Task: estimate the MACE-MPA-0 (machine-learned potential) result for GeSi7C2 in R3m, No. 160.
Answer: volume per atom 16.6 Å³ per atom

Q: What does MS-PBEl give for Mg2Y3Sc in P4/mmm, No. 123 (+3% axial strain in the [100] direction)?
A: The volume per atom is 28.8 Å³ per atom.